Calculated properties

At the r2SCAN level, tin substituting for gallium complexed with lithium substituting for gallium in wurtzite GaN (space group #186) (in its lowest form at each charge) (remark: not checked against measurements) shows a lowest principal elastic dipole moment at charge -1 and EF = Ev (positive sign: defect expands the lattice) of 7.7 eV, a P2 (principal elastic dipole components ordered P1 ≤ P2 ≤ P3, positive = expansive), q = -1, EF = E_VBM of 8.3 eV and a highest elastic dipole principal value for the defect with charge -1, Fermi level at the top of the valence band (expansion positive) of 9.0 eV.
According to r2SCAN-D4//rev-vdW-DF2, gaseous SnC2H6S in the saturated vapor over solid Sn3(Me)6S3 (molecular crystal, space group P43212, 4 formula units per primitive cell) (remark: the same calculation in rev-vdW-DF2 missed its lab check on differences between like compounds; melting and decomposition are ignored; this method overstates metal-organics' vapor pressures, on average over tenfold) has a mole fraction at T(P_vap = 1 Torr) of 1.1e-18.
At the r2SCAN level, an unsupported (100) film with a thickness of 1.34 nm, made of CTa (space group #225) (6 atomic layers, 300 K, current along [011], by projection on atomic spheres) shows a G_layer/G_total (ballistic, layer 1 from the top, Ta/C) of 15.6 %, a G_layer/G_total (ballistic, layer 2 from the top, Ta/C) of 18.9 % and a G_layer/G_total (ballistic, layer 3 from the top, Ta/C) of 15.5 %.
At the HSE06 level, Pt_Si–H complex near the interface of HfO2/SiO2 on Si0.75Ge0.25(001) strained to Si (3.1 Å into the Si0.75Ge0.25 from interface 1, the upper (001) face of Si0.75Ge0.25 against SiO2) (remark: one site in one model; one charge is only metastable; not checked against measurements) shows a thermodynamic charge transition level ε(+1/0) referenced to the Si0.75Ge0.25 valence band maximum of -0.02 eV and a thermodynamic charge transition level ε(-1/-2) referenced to the Si0.75Ge0.25 valence band maximum of 1.18 eV.
At the ωB97X-D3(BJ) level, the transition state for the oxidative addition reaction Rh(CH2CHCH2)(CO)2 + N2H4 → Rh(CH2CHCH2)(NH2)2(CO)2 in the gas phase (singlet path) (remark: spin-contaminated) shows an absolute value of the imaginary frequency of 800 cm⁻¹, a Σq_Hirshfeld (atoms of reactant 1) of 0.02 e and a magnitude of the fragment spin population of reactant 1 of 0.39.
At the r2SCAN level, Ni on Pt's site in PtAl2 (space group Fm-3m) shows a partial charge on nickel from Bader analysis of -3.60 e, a Ni magnetic moment of 0 Bohr magnetons, a relaxation volume of -6.5 Å3 and a d_min(Ni-Al) of 2.46 angstrom.
According to r2SCAN+rVV10, the reaction Al-N-H* + Ti(NMe2)4 → Al-N-Ti(NMe2)3* + HNMe2 (next cycle's ligand exchange; following N-H* + AlMe3 → N-AlMe2* + CH4 and then N-AlMe2* + NH3 → N-AlMe(NH2)* + CH4 and then N-AlMe(NH2)* + NH3 → N-Al(NH2)2* + CH4; the grafted Al is bonded to one N and two NH2 of the surface) on β-Si3N4(0001) with 6.0 NH2 and 6.0 NH per nm² (1.50 nm² cell) has an energy of the slab's highest occupied state with respect to vacuum after reaction and desorption of any gaseous byproduct of -4.35 eV, a slab LUMO energy relative to vacuum after the reaction step (any gaseous product removed) of -1.19 eV and a post-step minus pre-step surface dipole moment per cell (outward positive, any released gas excluded) of -0.37 e Å.
At the CCSD(T)//ωB97X-D3(BJ) level, the gas-phase ion-pair formation e⁻ + SiMe3(CH2tBu) → SiMe3⁻ + CH2tBu⁺ (rearranged) + e⁻ (remark: not checked against measurements) shows a thermodynamic threshold energy at 0 K of 9.48 eV.
At the r2SCAN level, an In atom (bonded to 5 O; 3.77 Å from the defect) at an O vacancy with one H 2.9 Å away (charge -1; as H on metal; the missing O was bonded to 3 In and 1 Zn; the metals nearest to the vacant site are In at 1.9 Å, In at 2.1 Å, Zn at 2.2 Å, In at 2.2 Å and In at 3.6 Å) in amorphous In-Ga-Zn oxide (In:Ga:Zn = 4:1:1) (remark: such values missed their lab check, which had only other elements; a learned potential made the glass; it may ionize in a larger cell; metals trap two of the electrons, and in HSE06 such forms are almost never as stable as charge +1; the sign means little, as η is near 1) shows a C_Q(¹¹⁵In) of -186 MHz and an EFG tensor asymmetry of 0.92.
At the HSE06 on r2SCAN+rVV10 geometries level, polar orthorhombic (Pca21) ZrO2 with Be on 3.12% of the cation sites and compensating vacancies on 1.56% of the O sites ((111) film at -2% biaxial strain, one quasi-random Zr31BeO63 cell, lowest unconstrained path found for polarization reversal in 32 formula units) (remark: not checked against measurements; the path passes a structure below both polar states) shows an energy barrier for polarization reversal of 14.7 meV per formula unit.
According to rev-vdW-DF2//r2SCAN+rVV10, the removal of one surface atom as Ru(g) on initially unpassivated ruthenium (10-10) surface with hydrogen adsorbed to an areal density of 1.1 atoms/nm² (0.92 nm² cell) (remark: not checked against measurements; an upper bound; its electronic state is in doubt; r2SCAN+rVV10's magnetism here may be an artefact) has an energy of removal at the most favourable site found, using surface ligands where any are needed of 8.27 eV.
At the B3LYP-D4/C-PCM level, the second transition state in the aqueous cleavage of the Si-Ge bond of Si(GeH3)(OH)2-GeH3 (a cluster model of SiGe) by water (3 further explicit waters, in pure water, associative path; at this point: Si-Ge breaks and H transfer) shows a Si–Ge distance to the leaving group of 3.388 angstrom and an absolute value of the imaginary frequency of 323 cm⁻¹.
At the PBEsol level, the band of the bend of SiH bonded to Ge and two Si (2 modes per cell) at the reacting site after the step GeH4(g) → GeH3* + H* (at two bonded surface atoms (bare Ge and bare Ge)) on Si(110) covered with hydrogen except at the reacting site (1.3 nm² cell) (remark: not checked against measurements; the product may have lower forms; rough, from few k-points) shows an IIR per cell (in-plane, x + y) of 540 km/mol.
According to TASK, near-interfacial O_i defect in an a-Al2O3/a-InGaZn4O7 stack (4.3 Å into the amorphous InGaZn4O7 from interface 1, bonded to 1 Ga + 1 In + 2 Zn at charge 0, bonded to 2 Al + 1 In + 1 Zn at charge -2) (remark: one site in one model; a metastable level in HSE06; the glass itself may hold the carrier; the defect moves or rebonds away from this site; its depth differs with its charge; the same calculation in HSE06 missed its lab check) has a (0/-1) charge transition level above the VBM of amorphous InGaZn4O7 of 1.29 eV.
At the HSE06 level, the N_Si defect near the polar-face SiO2/4H-SiC interface (0.6 Å into the 4H-SiC from interface 2, the C face, (000-1), of 4H-SiC against SiO2, at a site bonded to 4 C) (remark: one site in one model; includes a wider rearrangement of the stack; its depth differs with its charge; this method missed its lab check) shows an effective Hubbard correlation energy U of the defect at charge +2 of 0.65 eV and an effective Hubbard correlation energy U of the defect at charge +1 of 2.60 eV.
At the HISS level, Ti on Hf's site next to a vacancy of O in monoclinic HfO2 (space group P21/c) (on the O site with 3 Hf neighbours at a mean 2.08 Å, net spin 2 μB at charge 0 and 1 μB at charge -1, in a metastable form at charge -1) (remark: such values missed their lab check) shows a Franck–Condon relaxation energy in charge state 0 after a vertical transition from charge state -1 of 1.11 eV, a Huang–Rhys factor in charge state 0, starting from the geometry of charge state -1 of 35, an accepting-mode phonon energy ħΩ for charge state 0, along the 0/-1 configuration coordinate of 26 meV, a Franck–Condon relaxation energy in charge state -1 after a vertical transition from charge state 0 of 0.93 eV, a Huang–Rhys factor in charge state -1, starting from the geometry of charge state 0 of 30 and an accepting-mode phonon energy ħΩ for charge state -1, along the 0/-1 configuration coordinate of 25 meV.
According to r2SCAN, an O atom (bonded to 1 In, 1 Ga and 2 Zn; 3.04 Å from the defect) at an O vacancy with one H 3.6 Å away (charge -1; as H on metal; the missing O was bonded to 1 In, 2 Ga and 1 Zn; the metals nearest to the vacant site are Ga at 1.3 Å, In at 1.7 Å, Zn at 2.7 Å, Ga at 3.1 Å and Zn at 3.3 Å) in amorphous In-Ga-Zn oxide (In:Ga:Zn = 2:1:3) (remark: not checked against measurements; a learned potential made the glass; metals trap two of the electrons, and in HSE06 such forms are almost never as stable as charge +1; without the cell's charged background, about 0.2 eV higher per unit of positive charge; with the core hole its sign may differ) has an initial-state ΔBE(O 1s) vs. the O mean in the defect-free film of 0.43 eV and a change in the atom's initial-state O 1s binding energy on introducing the defect of -0.20 eV.
At the r2SCAN level, nitrogen substituting for oxygen in anatase O2Ti (space group #141) (net spin 1 μB at charge +6 and 0 μB at charge +5, in a metastable form at charge +6) (remark: it has rearranged away from the named sites; one charge is never the lowest (negative U); an unsure charge correction; the carrier changes its orbital on the way; one charge would lose its carrier to a band; such barriers missed their lab check, and real ones can be far lower) shows a classical electron trapping barrier from configuration-coordinate potential energy curves, defect charge +6 before capture of 0.48 eV.
At the HSE06 level, palladium substituting for titanium in antiferrodistortive O3SrTi (net spin 0 μB at charge 0 and 1 μB at charge -1) (remark: the carrier changes its orbital on the way; depends on the cell's size; may include a distortion of the host itself; from an extrapolated curve; such barriers missed their lab check, and real ones can be far lower) shows a classical electron trapping barrier from configuration-coordinate potential energy curves, defect charge 0 before capture of 0.00 eV.
According to LDA, polar orthorhombic (Pca21) HfO2 with La on 3.12% of the cation sites and H on 1.56% of the anion sites (stress-free, one quasi-random Hf31LaO63H cell, single domain, axis 1 the long one and 3 along the polarization as counted from fluorite) (remark: not checked against measurements) has a d33 piezoelectric coefficient of -2.7 pm/V, a d31 piezoelectric coefficient of -1.6 pm/V, a d32 piezoelectric coefficient of -1.8 pm/V, a d15 piezoelectric coefficient of -1.7 pm/V, a d24 piezoelectric coefficient of 7.0 pm/V and a d33,f with in-plane substrate clamping, along c of -3.83 pm/V.
According to optB88-vdW//rev-vdW-DF2, the reaction Zr(CH3O)(MeCp)2(CH3)* → Zr(cyclo[C(CH3)CHCCHCH])(CH3O)(MeCp)(CH3)* + H* on Al-terminated D023-ZrAl3(110) (remark: the same calculation in rev-vdW-DF2 missed its lab check) has an ETS − EIS, with the adsorbed reactant as initial state of 0.98 eV and an apparent activation energy relative to the gas-phase reactant of -0.49 eV.
At the optB86b-vdW on r2SCAN geometries level, aluminum diffusion via vacancies in AlSc (space group #221) (self-diffusion) (remark: not checked against measurements; the whole cell distorts, so it may depend on the cell's size; an upper bound; activation energies built on it missed their lab check) shows an activation energy for migration in three dimensions of 2.46 eV.
At the r2SCAN on r2SCAN+rVV10 geometries level, a Si atom (bonded to F and 3 C) of intact adsorbed SiMe3F on bare Mo(110) (coverage 0.89 per nm²) (remark: at best metastable, as a reacted form is lower; the hole is probably overscreened in this small cell) shows a QTAIM charge of Si in the presence of the core hole, including the hole's charge of 2.17 e and an extra electrons in the adsorbate's Bader volumes with the core hole relative to the ground state (overestimate of charge transfer) of 0.37.
At the RPBE//rev-vdW-DF2 level, Si2H6* + F* → SiH3SiH2* + HF* on Si-terminated tetragonal MoSi2(112) at a precoverage of 14.5 F/nm² (1.24 nm² cell) (remark: the surface itself rearranges; an adsorbed state may be short-lived; the layer rearranges into a higher form than its reference, and a lower one may exist; the layer has a lower arrangement that the search missed; the barrier may be too high, as the path starts above the reactants' lowest state; may include a further rebuilding of the surface) shows a reverse activation energy relative to the separately adsorbed products of 1.89 eV.
At the r2SCAN level, polar orthorhombic (Pca21) Hf0.5Zr0.5O2 with C on 1.56% of the anion sites and compensating vacancies on 1.56% of the O sites (stress-free, one quasi-random Hf16Zr16CO62 cell, uniform polarization reversal with oxygen crossing the cation planes, through Pbcm) (remark: the same calculation in r2SCAN+rVV10 missed its lab check; real films switch at far lower fields) shows a homogeneous-switching coercive field from the path's steepest slope, forward of 17.8 MV/cm and a backward intrinsic coercive field (maximum-slope estimate from the switching path) of 18.5 MV/cm.
At the r2SCAN+rVV10 level, an individual S atom on a defect-free, free-standing trigonal prismatic (1H) WSe2 monolayer (remark: r2SCAN+rVV10 missed the one such barrier measured; bonds of the sheet break open; the guest pulls one of the sheet's atoms from its place) shows an energy of the membrane-crossing transition state relative to the separated atom and sheet of 2.41 eV.
According to rev-vdW-DF2//r2SCAN+rVV10, the reaction H* → H(g) (desorption of a radical) at a surface In atom on otherwise clean (110)-oriented InSb surface (a neighbouring Sb bears nothing, 1.80 nm² cell) (remark: not checked against measurements) has a desorption energy of 1.58 eV.
At the r2SCAN level, GeTe (space group #160) (polar rhombohedral structure, in biaxial tension in (11-20), equal strains in the plane, free along its normal) shows a length of the most stretched Ge–Te bond at 0% biaxial strain of 3.297 angstrom, a length of the most stretched Ge–Te bond at 0.8% biaxial strain of 3.335 angstrom, a length of the most stretched Ge–Te bond at 2% biaxial strain of 3.396 angstrom, a length of the most stretched Ge–Te bond at 4% biaxial strain of 3.497 angstrom and a length of the most stretched Ge–Te bond at 6% biaxial strain of 3.591 angstrom.
According to RPBE//rev-vdW-DF2, the elementary step *Al(acac)Cl → *AlCl + *acac over Al/Ru-terminated RuAl(110) (acac: acetylacetonate) (remark: DFT didn't follow the whole path) has an ETS − EIS, with the adsorbed reactant as initial state of 0.61 eV.
At the PBEsol on HSE06 geometries level, the fluorine interstitial complexed with chlorine substituting for carbon in 4H-CSi (4H polytype, charge -1, spin 1/2, on the hexagonal site of C, about C1 symmetry, nucleus: C with 4 Si at 1.87 to 1.89 Å, 4.39 Å from the atom with the most spin) shows a carbon-13 contact hyperfine coupling of 17.7 MHz, a dipolar ¹³C hyperfine coupling constant T (A∥ = a_iso + 2T) of 1.36 MHz and a Voronoi spin population of the atom of 0.014 electrons.
At the LAK on r2SCAN geometries level, an O atom (bonded to 2 Ga and 1 Zn; 3.07 Å from the defect) at interstitial H (charge -1; as a hydroxyl; nearest metals Ga at 2.4 Å, Ga at 2.5 Å, Ga at 2.5 Å, Ga at 2.7 Å and Ga at 2.9 Å) in amorphous oxide of Ga and Zn in the atomic ratio 5:1 (remark: such values missed their lab check; a learned potential made the glass; metals trap two of the electrons; includes a lasting rearrangement of the glass) shows a ¹⁷O QCC (C_Q) of 4.86 MHz.
According to harmonic transition-state theory on rev-vdW-DF2, the reaction Pt(CH3)3(Cp)* + H* → Pt(CH3)2(Cp)* + CH4* on Pt(111) (remark: this method missed its lab check on barriers) has a common logarithm of the rate constant of the forward reaction in s⁻¹ per site, at 200 °C and unit coverages of -1.3, a common logarithm of the rate constant of the forward reaction in s⁻¹ per site, at 300 °C and unit coverages of 1.2 and a common logarithm of the rate constant of the forward reaction in s⁻¹ per site, at 400 °C and unit coverages of 3.0.